Simulation summary

| Formula | Symmetry | Case | Functional | Remark | Result |
|---|---|---|---|---|---|
| La6Al2NO | Fm-3m | -1% biaxial strain in the (110) plane | r2SCAN | - | density 5.949 g/cm^3; average distance from each atom to its closest neighbor 2.711 Å; shortest O nearest-neighbour distance 2.523 Å; distance from oxygen to the furthest atom in its first coordination sphere 2.548 Å; strain along the (110) plane normal 0.669 % |
| Sn3S3Se2Te | P3m1 | +1.6% biaxial strain parallel to (0001) | r2SCAN+D3(BJ) | - | energy relative to the unstrained structure 5.062 meV atom⁻¹; mean in-plane stress σ_∥ (positive = tensile) 1.857 GPa |
| Fe2Co3Mn4 | C2/m | - | HSE06 | - | calculated band-gap energy 0.00 eV |
| Zr2V2CN3 | Cmmm | at the lattice parameters of Ti2V2CN3 | PBEsol+DMFT | - | max. long-lived d moment (PM state) 0.346 Bohr magnetons; instantaneous d-shell moment (maximum over sites) 1.763 Bohr magnetons; QP mass enhancement 1.404 |
| SiCl4 | I-43m | at 1 GPa | MN15-L | - | electron effective mass 0.54 m_e |
| Mn3Fe6Ni4Pt2 | P-1 | - | PET-OMat-S (machine-learned potential) | - | bulk modulus K 104 GPa |
| SrMoTeO6 | P312 | at the lattice parameters of SrMnTeO6 | r2SCAN | doubtful | hole eff. mass (directional harmonic avg.) 3.062 m_e |
| KBaHgSb | P-43m | - | PBEsol+D3 | doubtful: it includes the strain energy of another functional's geometry | formation energy from the elements -0.64 eV per atom |
| SrO2 (strontium peroxide) | I4/mmm | under 12 GPa pressure | HSE06 | - | calculated direct band gap 4.508 eV; hole eff. mass (directional harmonic avg.) 2.141 m_e |
| MgCo4Zn3 | P4/mmm | - | LDA (VWN) | - | density of states N(E) averaged over approximately E_F ± 0.2 eV 1.473 states/eV per atom; spin polarisation of the electronic states near the Fermi level -75.39 %; largest single-site spin moment (m_max) 1.273 Bohr magnetons |
| rutile vanadium dioxide | P42/mnm | - | PBEsol+SOC | - | net magnetic moment μ 0.33 μB/atom |
| stannite Cu2CdGeTe4 | - | +1.5% shear deformation between [110] and [001] | r2SCAN | - | energy relative to the unstrained structure 0.609 meV atom⁻¹; τ_shear 0.455 GPa |
| CoNiAg2Al6 | Amm2 | - | PET-OMat-S (machine-learned potential) | - | formation energy from the elements -0.17 eV per atom |
| IrAgNi2Al4 | I4mm | - | PET-OMat-S (machine-learned potential) | without LO-TO splitting | highest phonon wavenumber at q = 0 (without LO–TO splitting) 326 1/cm |
| AgRu7 | Fm-3m | at the lattice parameters of AgAl7 | vdW-DF | - | density of states N(E) averaged over approximately E_F ± 0.2 eV 1.948 states/eV per atom |
| Sc3Ag2Hg | P4/mmm | - | PET-OMat-S (machine-learned potential) | - | isotropic shear modulus μ (Hill approximation) 30.07 GPa; E_Hill 79.80 GPa; elastic tensor component C11 101.5 GPa; elastic tensor component C12 64.91 GPa; elastic tensor component C13 64.89 GPa; elastic tensor component C33 98.73 GPa |